compound	case	method	average N–W bond length over 3 bonds to the defect N [Å]
2H-tungsten diselenide	substitutional nitrogen on the selenium site (N_{Se}), 2H phase, experimental lattice constants, charge state -1, C_3v symmetry	HSE06	2.008